First-principles data

compound; symmetry; system; theory; remark; result; experimental value
lanthanum vanadite; R-3c; applied [11-20]–[1-100] shear of +4.5%; PBEsol; -; "density of states within about 0.2 eV of the Fermi energy 0.561 states/eV per atom; spin polarization near the Fermi level 93.37 %; highest spin magnetic moment among all atomic sites 1.712 μ_B"; unstrained LaVO3 (distorted perovskite): ordered moment 1.3 μB (for V, 4.2 K, neutron diffraction)
MoZrS3Te; P3m1; -; r2SCAN+rVV10; -; density of states within about 0.2 eV of the Fermi energy 0.595 states/eV per atom; -
Ni2FeO3; P-3m1; +1.6% (10-10) biaxial strain, out-of-plane dimension fixed; PBEsol; not the ground state; "density of states within about 0.2 eV of the Fermi energy 0.964 states/eV per atom; spin polarization near the Fermi level -43.94 %; highest spin magnetic moment among all atomic sites 3.607 μ_B; energy difference ΔE with respect to the unstrained lattice 4.496 meV per atom; average in-plane stress (σxx + σyy)/2 (tensile > 0) 5.047 GPa"; -
BaTaO3; Pm-3m; +3% biaxial strain in the (111) plane, other dimensions held; PBE; -; "density of states within about 0.2 eV of the Fermi energy 0.266 states/eV per atom; energy difference ΔE with respect to the unstrained lattice 28.37 meV per atom; average in-plane stress (σxx + σyy)/2 (tensile > 0) 10.49 GPa"; -
HgRu3C; Pm-3m; -; r2SCAN; -; density of states within about 0.2 eV of the Fermi energy 0.608 states/eV per atom; -
ZrTe2; P-3m1; -; r2SCAN; -; "density of states within about 0.2 eV of the Fermi energy 0.274 states/eV per atom; mean Fermi velocity ⟨vF⟩ 5.136 10⁵ m/s"; -
Pb2NbSnO6; P4/mmm; -; PBE; -; density of states within about 0.2 eV of the Fermi energy 0.299 states/eV per atom; -
rock-salt TiN; Fm-3m; +3% biaxial strain in the (110) plane, other dimensions held; LDA; -; "density of states within about 0.2 eV of the Fermi energy 0.429 states/eV per atom; mean Fermi velocity ⟨vF⟩ 6.879 10⁵ m/s; energy difference ΔE with respect to the unstrained lattice 36.19 meV per atom; average in-plane stress (σxx + σyy)/2 (tensile > 0) 19.95 GPa"; -
MoHfN2; P-3m1; (0001) in-plane biaxial strain of -1.5%; PBE; doubtful; "density of states within about 0.2 eV of the Fermi energy 0.255 states/eV per atom; mean Fermi velocity ⟨vF⟩ 3.584 10⁵ m/s"; -
MoZrN2; P-6m2; P = 7.5 GPa; PBEsol; -; "density of states within about 0.2 eV of the Fermi energy 0.532 states/eV per atom; mean Fermi velocity ⟨vF⟩ 2.725 10⁵ m/s"; -
calcium iridate; Cmcm; P = 12 GPa; r2SCAN; doubtful; "density of states within about 0.2 eV of the Fermi energy 0.292 states/eV per atom; highest spin magnetic moment among all atomic sites 0.612 μ_B"; -
SnRh; P213; +1% [110] uniaxial strain, lateral dimensions fixed; r2SCAN; doubtful; density of states within about 0.2 eV of the Fermi energy 0.233 states/eV per atom; -
ScNbSn4; F222; +3% biaxial strain in the (010) plane, other dimensions held; revPBE; -; "density of states within about 0.2 eV of the Fermi energy 0.553 states/eV per atom; energy difference ΔE with respect to the unstrained lattice 27.03 meV per atom; average in-plane stress (σxx + σyy)/2 (tensile > 0) 5.618 GPa"; -
ZnMg2Pd; P4/mmm; -; r2SCAN; -; "density of states within about 0.2 eV of the Fermi energy 0.274 states/eV per atom; mean Fermi velocity ⟨vF⟩ 11.14 10⁵ m/s"; -
Zn2Ta; Cmmm; -; PBE; -; density of states within about 0.2 eV of the Fermi energy 0.292 states/eV per atom; -
Pd4Se; P-421c; -; PBE; -; density of states within about 0.2 eV of the Fermi energy 0.492 states/eV per atom; -
Al2CuPt; P2/m; +3% (001) biaxial strain, out-of-plane dimension fixed; PBEsol; -; "density of states within about 0.2 eV of the Fermi energy 0.343 states/eV per atom; mean Fermi velocity ⟨vF⟩ 7.185 10⁵ m/s; energy difference ΔE with respect to the unstrained lattice 26.67 meV per atom; average in-plane stress (σxx + σyy)/2 (tensile > 0) 9.476 GPa"; -
InBP2; P-3m1; -; r2SCAN+rVV10; -; density of states within about 0.2 eV of the Fermi energy 0.323 states/eV per atom; -
Zn2MnLa; P4/mmm; (001) in-plane biaxial strain of -1.5%; PBEsol; -; "density of states within about 0.2 eV of the Fermi energy 0.748 states/eV per atom; mean Fermi velocity ⟨vF⟩ 3.890 10⁵ m/s; spin polarization near the Fermi level -8.83 %; highest spin magnetic moment among all atomic sites 3.319 μ_B; energy difference ΔE with respect to the unstrained lattice 1.844 meV per atom; average in-plane stress (σxx + σyy)/2 (tensile > 0) -1.051 GPa"; -
TaSSe; P63mc; at 1 GPa; rev-vdW-DF2; -; density of states within about 0.2 eV of the Fermi energy 0.828 states/eV per atom; -
Co4HfZrSi4; Cmmm; -; PW91; -; density of states within about 0.2 eV of the Fermi energy 0.497 states/eV per atom; -
C2Si3; C2/m; -; r2SCAN; -; density of states within about 0.2 eV of the Fermi energy 0.116 states/eV per atom; -
GaInGe; P63/mmc; using the InAlGe cell parameters; PBEsol; doubtful; density of states within about 0.2 eV of the Fermi energy 0.390 states/eV per atom; -
MgLaSi; I41md; -; LAK; -; density of states within about 0.2 eV of the Fermi energy 0.690 states/eV per atom; -
A15 AuV3; -; -; LDA; -; density of states within about 0.2 eV of the Fermi energy 1.767 states/eV per atom; -
SnPbO2S; P4/mmm; -; PW91; doubtful; density of states within about 0.2 eV of the Fermi energy 0.080 states/eV per atom; -
ReSnS2Te2; P3m1; -; rev-vdW-DF2; -; density of states within about 0.2 eV of the Fermi energy 0.751 states/eV per atom; -
WHfCN; R3m; P = 15 GPa; r2SCAN; -; "density of states within about 0.2 eV of the Fermi energy 0.280 states/eV per atom; mean Fermi velocity ⟨vF⟩ 6.953 10⁵ m/s"; -
MoW2Nb2; C2/m; -3% (001) biaxial strain, out-of-plane dimension fixed; PBEsol; -; "density of states within about 0.2 eV of the Fermi energy 0.489 states/eV per atom; energy difference ΔE with respect to the unstrained lattice 56.67 meV per atom; average in-plane stress (σxx + σyy)/2 (tensile > 0) -20.20 GPa"; -
SnHg2MgO5; P3m1; -; MS2; -; density of states within about 0.2 eV of the Fermi energy 0.416 states/eV per atom; -
AlGaNAs; P3m1; -0.75% axial strain in the [0001] direction; AM05; -; density of states within about 0.2 eV of the Fermi energy 0.102 states/eV per atom; -
SnSi4C2Ge3; Cm; -2% axial strain in the [001] direction; PBEsol; -; "density of states within about 0.2 eV of the Fermi energy 0.067 states/eV per atom; energy difference ΔE with respect to the unstrained lattice 4.882 meV per atom; uniaxial tensile stress (negative in compression) -4.504 GPa"; -